DFT results

## α-cristobalite SiO2(101) with 4.9 single silanols per nm², etch step (*NH)(*O)2SiF + HF(g) → (*NH)(*O)SiF2 + *OH (HF breaking the Si-O back bond; NH in place of one of the site's O neighbours), 1.63 nm² cell
HSE06-D3(BJ)//r2SCAN+rVV10 with a CCSD(T) cluster correction results
remark: not checked against measurements
adsorption energy of the pre-reaction complex (negative if exothermic): -0.62 eV
relative energy of the product (separated reactants = 0): 0.44 eV

## Si(111) whose top-layer Si atoms each carry one H, etch step (*Si)3SiCl + HCl(g) → (*Si)2SiCl2 + *SiH (HCl breaking the Si-Si back bond), 1.15 nm² supercell
ωB97M-V//r2SCAN+rVV10 results
remark: not checked against measurements
adsorption energy of the unreacted molecule (negative = exothermic): -0.18 eV